Calculated properties

DFT (PBEsol) gives AlPd₃ in Pm3̄m, No. 221 a density of states within about 0.2 eV of the Fermi energy of 0.798 states/eV per atom and a Fermi-surface average of vF of 3.584 10⁵ m/s.
PBEsol+D3(BJ) gives InSnBi in F4̄3m, No. 216 a density of states within about 0.2 eV of the Fermi energy of 0.397 states/eV per atom, a Fermi-surface average of vF of 7.384 10⁵ m/s, a c11 of 47.90 GPa, a c12 of 43.02 GPa and a c44 of -4.84 GPa.
DFT (PBEsol) predicts that MoPt₂Au₂ in P3̄m1, No. 164 (+2% uniaxial strain along [1-100], other dimensions held) has a density of states within about 0.2 eV of the Fermi energy of 0.873 states/eV per atom, an energy difference ΔE with respect to the unstrained lattice of 5.701 meV per atom and a tension-positive uniaxial stress of 5.553 GPa.
LAK gives Ta₂WVC₂ in Pm, No. 6 a density of states within about 0.2 eV of the Fermi energy of 0.415 states/eV per atom.
HSE06 hybrid DFT gives LaYPtPd in Amm2 a density of states within about 0.2 eV of the Fermi energy of 0.540 states/eV per atom and a Fermi-surface average of vF of 5.279 10⁵ m/s.
PBEsol+U predicts that Mg₂Sc₆O in Fm3̄m, No. 225 has a density of states within about 0.2 eV of the Fermi energy of 1.080 states/eV per atom.
r2SCAN meta-GGA predicts that Ta2Pd in I4/mmm has a density of states within about 0.2 eV of the Fermi energy of 0.878 states/eV per atom, a Fermi-surface average of vF of 4.103 10⁵ m/s, a Drude ħω_p (rms average over x, y and z) of 5.828 eV, an intraband plasma energy for polarisation parallel to the basal plane of 5.970 eV, a ħω_p,c of 5.531 eV and a direction-averaged ρλ of 7.472 10⁻¹⁶ Ω m².
AM05 gives LaCuZn₂Al in Imm2, No. 44 a density of states within about 0.2 eV of the Fermi energy of 0.737 states/eV per atom.